Task: estimate the optB88-vdW//rev-vdW-DF2 result for the reaction C2H2* → 2 CH* on Si-terminated NbSi2(10-12) (remark: not checked against measurements).
Answer: ΔE of reaction with adsorbates at infinite separation -0.40 eV

Task: estimate the optB88-vdW//rev-vdW-DF2 result for dissociation of adsorbed WO2I2 into WOI2* and O* on Si-terminated t-WSi2(112) (tetragonal) (remark: this method puts whole depositions too far uphill; the surface itself rearranges).
Answer: ΔE of reaction with adsorbates at infinite separation -0.19 eV

Q: What does r2SCAN+rVV10 give for the reaction O-H* + Hf(MeCp)2Me(OMe) → O-Hf(MeCp)2(OMe)* + CH4 (Hf(MeCp)2Me(OMe) = methoxo(methyl)bis(methylcyclopentadienyl)hafnium) on amorphous Ta2O5 with 4.7 OH per 100 Å² of surface (A = 1.27 nm² per cell) (remark: not checked against measurements; one patch of a glass that a learned potential made; the slab has a lower form)?
A: The ΔE_rxn (separated reactants → adsorbed products) is -3.29 eV, the ΔE_rxn (separated reactants → separated products) is -3.06 eV and the byproduct desorption energy, E_des is 0.22 eV.

Q: What does RPBE//rev-vdW-DF2 give for O atom transfer from adsorbed OSiO to the Si-terminated NiSi2(111) surface, leaving SiO* (remark: not checked against measurements)?
A: The ΔE of reaction with adsorbates at infinite separation is 1.25 eV.

Q: What does r2SCAN+rVV10 give for the reaction SiMe2Cl2 → C2H5Cl2Si* + H* (by C-H scission; SiMe2Cl2 = dichlorodimethylsilane) on bare Ru(0001) (1.01 nm² cell) (remark: not checked against measurements)?
A: The annealed-surface reaction energy, separated reactants to adsorbed products is -1.48 eV.

Task: estimate the RPBE//rev-vdW-DF2 result for the surface reaction BN(ads) → B(ads) + N(ads) on Si-terminated t-MoSi2(112), t = tetragonal (remark: not checked against measurements; the surface itself rearranges; an adsorbed atom has sunk below the surface).
Answer: ΔE of reaction with adsorbates at infinite separation -0.05 eV

Task: estimate the RPBE//rev-vdW-DF2 result for CH3CHCH2(ads) → CH3CCH2(ads) + H(ads) on RhAl(110) with mixed Al/Rh termination (remark: not checked against measurements).
Answer: ΔE of reaction with adsorbates at infinite separation 0.54 eV

Task: estimate the optB88-vdW//r2SCAN+rVV10 result for the reaction Hf(NMe2)4 → HfC8H24N4(H)* (in which the surface's O-H bond parts, with what it took from the surface in brackets; Hf(NMe2)4 = tetrakis(dimethylamido)hafnium) at a full inhibitor layer of methanethiol (bound by MeSH + OH* → CH3S* + H2O; 3.3 per nm²) on amorphous HfO2 with 6.7 OH per nm² (1.19 nm² cell) (remark: not checked against measurements; one patch of a glass that a learned potential made).
Answer: ΔE_rxn (separated reactants → adsorbed products) -1.87 eV

Task: estimate the RPBE//rev-vdW-DF2 result for the reaction Ni(tmeda)Cl2* + H* → Ni(tmeda)Cl* + HCl* on Ni(111) (tmeda: tetramethylethylenediamine) (remark: this method puts whole depositions too far uphill).
Answer: ΔE of reaction with adsorbates at infinite separation 0.45 eV

Q: What does RPBE//rev-vdW-DF2 give for the reaction CH3CHCHCH2* → CH2CHCHCH2* + H* on Ir(211) (remark: not checked against measurements)?
A: The ΔE of reaction with adsorbates at infinite separation is -0.49 eV.

Q: What does r2SCAN on r2SCAN+rVV10 geometries give for the reaction Si-N + H2 → Si-H + H-N of one molecule with one Si-N bond in amorphous silicon nitride with 20 at.% incorporated H (SiN:H, simulated as Si44N62H26) (lowest among the bonds of this kind examined) (remark: the same calculation in r2SCAN+rVV10 missed its lab check on reaction energies; the glass is a bond-switching model)?
A: The E(product) − E(empty glass) − E(free molecule) is -0.60 eV.

Q: What does r2SCAN+rVV10//rev-vdW-DF2 give for the surface reaction CHCHCHCH(ads) + O(ads) → CHCHCHC(ads) + OH(ads) on Mo(110) (remark: not checked against measurements)?
A: The ΔE of reaction with adsorbates at infinite separation is 0.75 eV.

Q: What does rev-vdW-DF2//r2SCAN+rVV10 give for the reaction O-H* + MoO2Cl2 → O-MoO2Cl* + HCl at a full inhibitor layer of 1-octanethiol (bound by OctSH + OH* → C8H17S* + H2O; 4.5 per nm²) on amorphous Al2O3 with 7.2 OH per 100 Å² of surface (A = 1.11 nm² per cell) (remark: not checked against measurements; one patch of a glass that a learned potential made; the separated products may be too high; the slab has a lower form)?
A: The ΔE_rxn (separated reactants → separated products) is 0.95 eV.

Q: What does r2SCAN+rVV10 give for the reaction ZrCl4 → ZrCl3* + Cl* at a full inhibitor layer of butanethiol (bound by BuSH → C4H9S* + ½ H2; 5.6 per nm²) on bare TiN(100) (1.78 nm² cell) (remark: not checked against measurements; other bonds change too; the inhibitors move aside, over an unknown barrier; the reference layer relaxed to a lower form)?
A: The ΔE_rxn (separated reactants → adsorbed products) is 0.77 eV.

Task: estimate the r2SCAN+rVV10 result for the reaction Si-CH3 + H2 → Si-H + CH4 of one molecule with one Si-CH3 bond in hydrogenated amorphous SiC with 42 atomic percent hydrogen (simulated as Si40C44H60) (one representative site: d(Si–C) = 1.86 Å, attacked Si neighbors 4 C, leaving C neighbors 3 H + 1 Si, ∠Si–C–X = 107°, 113°, 114° from this bond) (remark: this method missed its lab check on reaction energies; the glass is a bond-switching model).
Answer: reaction energy E_rxn (w.r.t. the isolated molecule and bare glass, by-product outgassed, negative if downhill) -0.22 eV

Task: estimate the r2SCAN+rVV10 result for the reaction MoO2Cl2 → MoO2Cl* + Cl* (dissociative adsorption) on clean Pt(111) (A = 1.07 nm² per surface cell) (remark: not checked against measurements; its electronic state is in doubt).
Answer: reaction energy ΔE, separated reactants → product -1.64 eV and E_rxn at the most stable site found (product vs. separated reactants) -1.92 eV

Q: What does r2SCAN+rVV10 give for the reaction [CH3O3S]* + MoO2Cl2 → Cl* + [CH3O3S]MoO2Cl at a full inhibitor layer of methanesulfonic acid (bound by MeSO3H + NH2* → CH3SO3* + NH3; 3.4 per nm²) on amorphous Si3N4 film surface with NH2 and NH site densities of 4.3 and 4.3 nm⁻², respectively (A = 1.16 nm² per cell) (remark: not checked against measurements; its edge-sharing tetrahedra may be unusually reactive; one patch of a glass that a learned potential made; the slab has a lower form)?
A: The ΔE_rxn (separated reactants → adsorbed products) is -0.07 eV and the ΔE_rxn (separated reactants → separated products) is 0.81 eV.

Q: What does r2SCAN+rVV10//rev-vdW-DF2 give for the reaction Al(EtCp)I* → Al(EtCp)* + I* on Al/Ni-terminated NiAl(110) (remark: this method puts whole depositions too far uphill)?
A: The ΔE of reaction with adsorbates at infinite separation is -0.77 eV.

Q: What does ωB97M-V//r2SCAN+rVV10 give for the etch step (*Si)3SiCl + HF(g) → (*Si)2SiClF + *SiH (HF breaking the Si-Si back bond) on Si(111), with one Cl on each top Si atom (1.15 nm² cell) (remark: not checked against measurements; other bonds change too)?
A: The ΔE_rxn (separated reactants → product) is 0.13 eV.

Q: What does rev-vdW-DF2 give for the reaction SiH3SiHSiH3* → SiH3SiH* + SiH3* on Si-terminated MnP-type RhSi(011) (axes b < a < c) (remark: not checked against measurements; an adsorbate has partly split)?
A: The ΔE of reaction with adsorbates at infinite separation is -0.67 eV.

Q: What does optB88-vdW//rev-vdW-DF2 give for the reaction SiHCl2* → SiHCl* + Cl* on Si-terminated Mo3Si(110) (remark: not checked against measurements)?
A: The ΔE of reaction with adsorbates at infinite separation is 0.02 eV.

Task: estimate the RPBE//r2SCAN+rVV10 result for the reaction CH3* + H* → CH4(g) (recombinative desorption) at two neighbouring rebonded atoms at a step's foot (Si-CH3 and Ge-H) on otherwise chlorine-covered silicon (001)-(2×1) surface with SB steps in the rebonded configuration (A = 4.73 nm² per surface cell) (remark: not checked against measurements).
Answer: overall reaction energy, products separated 1.39 eV, ΔE_rxn (adsorbed products, before desorption) 1.34 eV and E_des (product) 0.04 eV

Q: What does optB88-vdW//rev-vdW-DF2 give for the reaction RhO(chd)* → Rh(chd)* + O* on Rh(111) (chd: 1,3-cyclohexadiene) (remark: this method puts whole depositions too far uphill)?
A: The ΔE of reaction with adsorbates at infinite separation is -0.15 eV.

Task: estimate the rev-vdW-DF2 on r2SCAN+rVV10 geometries result for the reaction Ti-O + H2 → Ti-H + H-O of one molecule with one Ti-O bond in TiO2 (amorphous) (attack at the Ti of one TiO6 unit, 1.92 Å bond taken as typical, leaving O shared by 3 Ti at 102° and 160° to this bond) (remark: the same calculation in r2SCAN+rVV10 missed its lab check on reaction energies; a learned potential made the glass; other bonds change too; the search is unsure in glasses with a metal; reducing the cations instead may be far more favourable; the attacked bond doesn't fully break).
Answer: E(product) − E(empty glass) − E(free molecule) 1.65 eV